DFT results

Zn on Ga's site next to a vacancy of Ga in wurtzite GaN in P63mc (charge -1, spin 3/2, about C1 symmetry) was studied in DD-PBE0 on HSE06 geometries, where its integrated spin density summed over all Ga sites equals -0.03 electrons, its integrated spin density summed over all N sites equals 3.02 electrons and its integrated spin density summed over all Zn sites equals 0.01 electrons.